{"formula": "aqueous cleavage of the Sn-O bond of Sn(OH)3-OZn(OH)(H2O)2 (a cluster model of an oxide of In, Ga, Zn or Sn, such as IGZO or ITO) by H2O2 (keeping its O-O bond)", "case": "3 added explicit waters, c(etchant) = 1 mol/L, via initial addition of the new group to the metal", "xc": "PBE0-D3(BJ)/SMD//B3LYP-D4", "remark": "this method missed its lab check; includes the metal's uptake of water; the metal may hold too few waters; forms with a further bridge, which can be much lower, were left out", "complexation free energy at 25 °C (reactant complex minus separated reactants) [kJ mol⁻¹]": -83.2, "relative Gibbs energy of TS1 (Sn-O bond forming and H transfer, 25 °C, separated reactants taken as zero) [kJ mol⁻¹]": -50.0, "Gibbs free energy of the first intermediate (bond intact, new non-water ligand on the metal) relative to the separated reactants at 25 °C [kJ mol⁻¹]": -91.5, "Gibbs free energy of TS2 (2 H transfers) relative to the separated reactants at 25 °C [kJ mol⁻¹]": -43.4, "relative Gibbs energy ΔG of INT2 (bond uncleaved, incoming non-water group bound to the metal, 25 °C, separated reactants as zero) [kJ mol⁻¹]": -48.8, "ΔG(TS3, Sn–O cleavage) vs. separated reactants at 25 °C [kJ mol⁻¹]": -45.6}
{"formula": "an isolated pair of neutral Cl and Pd atoms", "case": "lowest electronic state found, relative to the separate atoms", "xc": "scalar-relativistic r2SCAN", "remark": "not checked against measurements", "E_int at R = 0.25 Å [eV]": 8337.4, "E_int at R = 0.3 Å [eV]": 5541.8, "E_int at R = 0.35 Å [eV]": 3836.4, "E_int at R = 0.4 Å [eV]": 2671.8, "E_int at R = 0.45 Å [eV]": 1915.3, "E_int at R = 0.5 Å [eV]": 1410.9}
{"formula": "O vacancy with added H near the amorphous Al2O3/amorphous InGa3Zn2O8 interface", "case": "at a depth of 0.4 Å in amorphous Al2O3 from interface 2", "xc": "hybrid DFT (HSE06)", "remark": "one site in one model; includes a wider rearrangement of the stack; a lower structure may be missing; the passivant doesn't stay bonded at the defect; not checked against measurements", "E_b(H) referenced to H interstitial 4.1 Å inside a-Al2O3, bound > 0, E_F = E_V of a-InGa3Zn2O8 [eV]": 0.09, "E_b(H) referenced to H interstitial 4.1 Å inside a-Al2O3, bound > 0, E_F = midgap of a-InGa3Zn2O8 [eV]": 0.09, "binding energy of H relative to interstitial H at 4.1 Å into the amorphous Al2O3, positive for bound, E_F at the a-InGa3Zn2O8 CBM [eV]": 0.09}
{"formula": "amorphous multicomponent oxide with In, Ga and Zn cations in a mole ratio of 4:1:1", "case": "O atom (neighbours Zn at 2.05 Å (which has 6 O), In at 2.11 Å (5 O), In at 2.15 Å (5 O), In at 2.25 Å (6 O)), no defects, quench #1, broadening = 1 eV, energy calibrated to expt. ZnO peak", "xc": "r2SCAN with half a core hole", "remark": "not checked against measurements; a learned potential made the glass", "maximum cross-section σ_max of the 1st of 3 O K-edge absorption peaks [Mb]": 1.02, "O K-edge XAS peak cross-section (peak 2 of 3) [Mb]": 0.93, "O K-edge NEXAFS cross section at the 3rd of 3 maxima [Mb]": 0.98}
{"formula": "amorphous Ta2O5 with 4.7 OH/nm²", "case": "band of the bend of OH bonded to two Ta (the higher in wavenumber of 2 such; one mode per cell), lateral cell size 1.3 nm²", "xc": "r2SCAN+rVV10", "remark": "such values missed their lab check in r2SCAN+rVV10; one small patch, and a learned potential made the glass", "harm. freq. [cm-1]": 963, "harmonic frequency of the deuterated isotopologue (D replacing H) [cm-1]": 728}
{"formula": "NHNH adsorbate on Ir(111)", "xc": "optB88-vdW//rev-vdW-DF2", "remark": "the same calculation in rev-vdW-DF2 missed its lab check on binding energies", "ΔG of adsorption at 200 °C and a pressure of 10 Pa, harmonic adsorbate model [eV]": -0.75, "ΔG of adsorption at 300 °C and a pressure of 10 Pa, harmonic adsorbate model [eV]": -0.49, "ΔG of adsorption at 400 °C and a pressure of 10 Pa, harmonic adsorbate model [eV]": -0.23}
{"formula": "Ni(tmeda)Cl2* + Al(CH3)3* → Ni(tmeda)Cl* + Al(CH3)3Cl* on the Al/Ni-terminated NiAl(110) surface", "case": "tmeda: tetramethylethylenediamine", "xc": "rev-vdW-DF2", "remark": "this method puts whole depositions too far uphill", "surface reaction energy ΔE, each adsorbate in its own cell [eV]": -0.72}
{"formula": "α-cristobalite SiO2(101) with single silanols (one OH per surface Si) at 4.9 per nm²", "case": "reaction O-SiH3* + H2O → O-SiH2(OH)* + H2 (co-reactant's ligand exchange; following O-H* + SiH3(NiPr2) → O-SiH3* + HNiPr2; the grafted Si is bonded to one O of the surface), 1.63 nm² slab cell", "xc": "transition-state theory on ωB97M-V//r2SCAN+rVV10 with a CCSD(T) cluster correction", "remark": "r2SCAN+rVV10 missed its lab check on barriers", "log₁₀ of the first-order rate constant for reaction from the adsorbed state, in s⁻¹, at 300 °C": -1.9, "log₁₀ of the first-order rate constant for reaction from the adsorbed state, in s⁻¹, at 400 °C": -0.1}
{"formula": "Cr adatom on a free-standing 1T-ZrS2 monolayer containing a single top-layer S vacancy", "xc": "rev-vdW-DF2 on r2SCAN+rVV10 geometries", "remark": "the same calculation in r2SCAN+rVV10 missed its lab check", "E_sheet + E_free atom − E_sheet+atom at the most stable site [eV]": 3.04, "penetration transition-state energy vs. free atom [eV]": -0.51, "ΔE_min (ref. adatom on pristine sheet) [eV]": -0.03, "energy at the top of the pass-through path measured from the adatom state on the pristine monolayer [eV]": 2.50}
{"formula": "isolated neutral Na–Mn diatomic system", "case": "lowest potential curve found, separated-atom asymptote set to zero", "xc": "scalar-relativistic MP2", "remark": "not checked against measurements", "E_int at R = 0.45 Å [eV]": 776.4, "E_int at R = 0.5 Å [eV]": 561.8, "E_int at R = 0.6 Å [eV]": 318.5, "E_int at R = 0.7 Å [eV]": 197.7, "E_int at R = 0.8 Å [eV]": 129.5, "E_int at R = 0.9 Å [eV]": 85.40}
{"formula": "aqueous conversion of [Cu(C7H4O3)(H2O)4] (octahedral, doublet, ligand bound by 1 carboxyl O and 1 phenolic O) to [Cu(C7H4O3)(H2O)3] (square pyramidal, doublet, ligand bound by 1 carboxyl O and 1 phenolic O)", "case": "balanced by liquid water; ligand, in any protonation state: salicylate", "xc": "LC-ωPBE-D3(BJ)/SMD//B3LYP-D4 with no outer waters", "remark": "not checked against measurements", "standard Gibbs energy difference (products − reactants) at 25 °C [kJ mol⁻¹]": -10.1}
{"formula": "the gas-phase abstraction Ru(PhEt)(chd) + CH3 → Ru(cyclo[C(CH2CH2)CHCHCHCHCH])(chd) + CH4", "case": "PhEt: ethylbenzene, chd: 1,3-cyclohexadiene", "xc": "ωB97X-D3(BJ)", "reacting C-H bond length in reactant 1 [Å]": 1.10, "Mayer bond order of the reacting C-H bond in the first reactant": 0.97, "Ru partial charge in the first reactant (Hirshfeld scheme) [e]": 0.32, "q_Hirshfeld(C) at the reaction site in the first reactant [e]": -0.12}
{"formula": "the gas-phase reaction Ir(acac)(CO)2 + H2 → IrH(CO)2 + Hacac", "case": "acac: acetylacetonato", "xc": "r2SCAN-D4//PBE0-D3(BJ)", "remark": "not checked against measurements; the saddle lies below the separated products; oxidative addition wasn't searched", "one-step activation enthalpy at 298 K relative to the separated reactants [kJ mol⁻¹]": 128.0}
{"formula": "HF + Ge(GeH3)4 → GeF(GeH3)3 + GeH4 (in water)", "case": "1 M undissociated species in pure water, implicit solvent only", "xc": "r2SCAN-D4/SMD//B3LYP-D4", "remark": "checked against only a few measurements; the continuum hydrates HF too weakly", "ΔG_rxn at 25 °C [kJ mol⁻¹]": -10.9}
{"formula": "reaction MoCp2Cl* → MoCpCl* + (Cp)* on Mo(110)", "xc": "rev-vdW-DF2", "remark": "this method missed its lab check; further bonds break past the saddle", "energy barrier for the surface reaction from the adsorbed initial state [eV]": 0.51}
{"formula": "P substituting for Cu at the (112)[1-10] symmetric tilt grain boundary in θ-CuAl2", "case": "1.21 solute atoms per nm²", "xc": "DFT-PBEsol", "remark": "not checked against measurements; may include another fault beside the boundary; a lower structure may exist", "minimum E_seg with respect to an equivalent bulk CuAl2 site (negative if bound) [eV]": -0.06}
{"formula": "amorphous HfO2 with 6.7 OH per nm²", "case": "surface Hf atom (bonded to 6 O, and to N of the adsorbate; 3.2 Å below the adsorbate-free surface's top heavy atom) beside intact adsorbed SiMe3(NMe2), coverage 0.84 per nm²", "xc": "r2SCAN+rVV10", "remark": "one small patch, and a learned potential made the glass", "Hf-O bond length (min) [Å]": 2.02, "Hf-O bond length (max) [Å]": 2.29, "surface–adsorbate Hf–N bond length [Å]": 2.67}
{"formula": "amorphous Al2O3 with 7.2 OH/nm²", "case": "reaction C3H7Cl2OSi* + H2 → C3H8Cl2OSi + H* at a full inhibitor layer of trichloro(propyl)silane (bound by Si(nPr)Cl3 + H* → SiC3H7Cl2* + HCl; 2.7 per nm²), A = 1.11 nm², P = 10 Pa", "xc": "transition-state theory on ωB97M-V//r2SCAN+rVV10", "remark": "r2SCAN+rVV10 missed its lab check on layers' densities and losses; one patch of a glass that a learned potential made; the slab has a lower form; with estimated vibrations", "lg(k/s⁻¹) for the reaction starting from the adsorbed state, 250 °C": -12.0}
{"formula": "bilayer of H-WSTe (Te-W-S from the bottom) on WSe2 in AbA BcB stacking", "case": "atomic planes listed from the bottom, A/B/C for anions, layers strained to share one in-plane unit cell", "xc": "optB86b-vdW", "remark": "not checked against measurements", "calculated energy band gap [eV]": 0.87}
{"formula": "Si", "case": "Os interstitial (Os_i), charge 0, spin 1, about Td symmetry, nucleus: Si with 4 Si at 2.35 to 2.36 Å, 5.95 Å from the atom with the most spin, mean of 12 alike", "xc": "hybrid DFT (HSE06)", "remark": "the isotropic part lacks core polarization", "smallest-magnitude principal value of the ²⁹Si hyperfine tensor [MHz]": -3.31, "intermediate-magnitude principal value of the ²⁹Si hyperfine tensor [MHz]": -3.35, "largest-magnitude principal component of A(²⁹Si) [MHz]": -4.38}
{"formula": "antipolar Pbca phase of HfO2 with Cd substituted on 3.12% of the cation sites and 1.56% of the O sites vacant for charge compensation", "case": "fully relaxed Hf31CdO63 supercell, one special quasi-random structure", "xc": "DFT (LDA)", "remark": "not checked against measurements", "minimum pseudocubic lattice parameter [Å]": 4.949, "middle pseudocubic lattice parameter [Å]": 5.020, "longest pseudocubic lattice constant [Å]": 5.180}
{"formula": "process TiOCl2(g) + e⁻ → TiCl2(g) + O⁺(g) + 2e⁻", "xc": "B2GP-PLYP-D3(BJ)//ωB97X-D3(BJ)", "remark": "not checked against measurements", "0 K thermochemical threshold energy [eV]": 20.48}
{"formula": "hydrolysis of the Si–H bond of SiH3-H in water", "case": "microsolvated by 3 additional waters, in pure water, direct adduct-free channel", "xc": "r2SCAN-D4/SMD//B3LYP-D4", "remark": "this method missed its lab check", "complexation free energy at 25 °C (reactant complex minus separated reactants) [kJ mol⁻¹]": 16.5, "free energy barrier measured from the isolated reactants at 25 °C for forming Si–O and breaking Si–H with 4 H transfers [kJ mol⁻¹]": 110.5, "relative Gibbs energy of the post-reaction complex (25 °C, separated reactants as zero) [kJ mol⁻¹]": -45.3}
{"formula": "rutile-structured TiO2 with In-for-Ti and F-for-O substitutions (1 and 1, respectively, per 8-f.u. supercell)", "case": "most stable configuration found, cell and ions fully relaxed, Cm symmetry, ideal rutile axes (a ≤ b)", "xc": "DFT-PBEsol", "remark": "the same calculation in r2SCAN+rVV10 missed its lab check; the cell is polar, so this may be a frozen ferroelectric's response; undoped rutile TiO2 comes out much too soft", "soft-mode frequency along the a axis [cm-1]": 25, "soft-mode frequency along the b axis [cm-1]": 25, "frequency of the soft mode polarized along c [cm-1]": 119, "soft-mode share of the a-axis lattice permittivity": 0.63, "relative weight of the soft mode in the phonon part of the permittivity (E ∥ b)": 0.63, "fraction of the c-axis ionic permittivity due to the soft mode": 0.13}
{"formula": "amorphous InGaZnO4 (a-InGaZnO4)", "case": "Zn atom (bonded to 4 O; 3.68 Å from the defect) at interstitial H (charge -1; as a hydroxyl; nearest metals Zn at 2.2 Å, Ga at 2.4 Å, Ga at 2.6 Å, In at 2.7 Å and Ga at 3.1 Å)", "xc": "DFT (r2SCAN)", "remark": "not checked against measurements; a learned potential made the glass; the structure isn't a minimum in HSE06; metals trap two of the electrons, and in HSE06 such forms are almost never as stable as charge +1; includes a lasting rearrangement of the glass; without the cell's charged background, about 0.2 eV higher per unit of positive charge; with the core hole its sign may differ", "initial-state contribution to the Zn 1s binding energy shift from the average over Zn atoms in the defect-free film [eV]": 0.00, "initial-state chemical shift of the Zn 1s XPS binding energy from the same atom's defect-free value [eV]": -0.74}
{"formula": "Cu native-oxide surrogate, Cu2O(100) with 5.6 bridging OH per square nanometer", "case": "reaction O-H* + WCl5 → O-WCl4* + HCl, A = 1.43 nm², P = 10 Pa", "xc": "transition-state theory on rev-vdW-DF2//r2SCAN+rVV10", "remark": "this method missed its lab check on sticking probabilities; a lower, reacted state exists; an electron probably moves on adsorption; includes a rearrangement of the surface; with estimated vibrations", "log₁₀ of the net reaction rate per surface site (s⁻¹) at 150 °C, side reactions ignored": 4.1, "log₁₀ of the net reaction rate per surface site (s⁻¹) at 250 °C, side reactions ignored": 4.1, "log₁₀ of the net reaction rate per surface site (s⁻¹) at 350 °C, side reactions ignored": 4.0, "log₁₀ of the net reaction rate per surface site (s⁻¹) at 450 °C, side reactions ignored": 4.0}
{"formula": "gaseous LaCl3(NCMe)", "case": "name: (acetonitrile)trichlorolanthanum", "xc": "ωB97X-D3(BJ)", "ZPE [eV]": 1.353}
{"formula": "H2SO4-assisted Si-O hydrolysis step in aqueous etching of SiO2 (modeled by the Si(OH)F2-OSiH3 cluster)", "case": "associative reaction path, 1 M etchant as a preformed complex, 3 added explicit waters", "xc": "r2SCAN-D4/SMD//B3LYP-D4", "remark": "this method missed its lab check", "relative Gibbs energy of the post-reaction complex (25 °C, separated reactants as zero) [kJ mol⁻¹]": 29.2}
{"formula": "diamond (C)", "case": "diffusion of interstitial He, path: the lowest for long-range travel, charge 0", "xc": "DFT-PBEsol", "remark": "the same calculation in r2SCAN missed its lab check", "migration volume ΔV_m = ∂E_m/∂P [Å³]": 1.1, "dE_m/dε for in-plane biaxial strain, (001) plane (ε > 0 in tension) [meV/%]": -52, "minimum strain derivative of the migration barrier over orientations, uniaxial stress along [110] (tensile strain positive) [meV/%]": -106, "highest change in migration barrier per unit tensile strain over all orientations, uniaxial stress along [110] [meV/%]": 55}
{"formula": "gaseous RuO(OH)⁺", "case": "singlet, cation of: hydroxooxoruthenium", "xc": "ωB97X-D3(BJ)", "vibrational wavenumber in the harmonic approximation (mode 1 out of 6, lowest first) [cm-1]": 123, "vibrational wavenumber in the harmonic approximation (mode 2 out of 6, lowest first) [cm-1]": 610, "vibrational wavenumber in the harmonic approximation (mode 3 out of 6, lowest first) [cm-1]": 643, "vibrational wavenumber in the harmonic approximation (mode 4 out of 6, lowest first) [cm-1]": 860, "vibrational wavenumber in the harmonic approximation (mode 5 out of 6, lowest first) [cm-1]": 1218, "vibrational wavenumber in the harmonic approximation (mode 6 out of 6, lowest first) [cm-1]": 3810}
{"formula": "germanium (100)-(2×1) surface with one OH group and one hydrogen atom per dimer and the groups lined up on one side of the row", "case": "band of the Ge-O stretch of OH bonded to Ge (one mode per cell) at the reacting site before the step O-H* + MoO2Cl2 → O-MoO2Cl* + HCl, lateral cell size 1.3 nm²", "xc": "DFT-PBEsol", "remark": "not checked against measurements", "I_IR per cell (E ⊥ surface) [km/mol]": 30}
{"formula": "antipolar orthorhombic (Pbca) HfO2 with Ta on 12.5% of the cation sites and N on 6.25% of the anion sites", "case": "stress-free, one quasi-random Hf28Ta4O60N4 cell", "xc": "DFT (LDA)", "remark": "not checked against measurements", "relative energy with respect to the ferroelectric Pca2_1 phase [meV per formula unit]": -11.8}